formula  functional  result
Pbcn W2C(101) on P-3m1 Ge2Sb2Te5(0001)  r2SCAN+rVV10  closest atomic contact across the interface 2.67 Å; interface dipole barrier -0.438 eV
NiAl(111)/CaZn2P2(0001)  r2SCAN+rVV10  closest atomic contact across the interface 2.18 Å; interface dipole barrier -0.157 eV
Au(100)/YCuO2(11-20)  r2SCAN+rVV10  closest atomic contact across the interface 2.49 Å; interface dipole barrier 1.48 eV
ZrB2(10-11)/Cu3TaS4(110)  r2SCAN+rVV10  closest atomic contact across the interface 1.92 Å; interface dipole barrier -1.67 eV
Ta(100)/LaOCl(001), lattice match 2  r2SCAN+rVV10  closest atomic contact across the interface 2.56 Å; interface dipole barrier 0.740 eV
InSe(0001) [P-6m2]/Si(111)  r2SCAN+rVV10  closest atomic contact across the interface 2.31 Å
P63/mmc NiSb(10-10) on R-3c NaNO3(10-14)  r2SCAN+rVV10  closest atomic contact across the interface 3.26 Å; interface dipole barrier -0.00375 eV
Sc3InN(110)/Ba2ZnAs2(010)  r2SCAN+rVV10  closest atomic contact across the interface 2.65 Å; interface dipole barrier 0.898 eV